Computed values

## hydroxylated monoclinic HfO2(001), with 7.6 bridging OH per nm², Mo atom (bonded to 6 F, and to O of the surface) of intact adsorbed MoF6, coverage 0.95 per nm²
HSE06 ΔSCF on r2SCAN+rVV10 geometries results
remark: not checked against measurements; at best metastable, as a reacted form is lower; less sure, as electrons probably drifted into a level that the hole pulls down; less sure for a transition metal in a compound
Mo 3d5/2 core-level shift with respect to Mo bound to 6 F atoms in gaseous MoF6: -3.83 eV